Simulation summary

Task: estimate the SevenNet-l3i5 (machine-learned potential) result for Mg4Ag3Ga [P4/mmm].
Answer: shear modulus (Hill average) 11.94 GPa, Young's modulus (Hill average) 33.50 GPa, elastic constant C11 64.95 GPa, elastic constant C12 55.57 GPa, elastic constant C13 53.69 GPa and elastic constant C33 62.13 GPa

Q: What does r2SCAN+rVV10 give for Pb2Sn2SeTe3 [R-3m]?
A: The volume is 31.6 Å³ per atom.

Q: What does HSE06 give for In4Al3Sb7 [R3m]?
A: The theoretical smallest direct gap is 0.922 eV.

Q: What does AM05 give for VNbO4 [Cmm2]?
A: The magnetic moment is 0.33 μB per atom.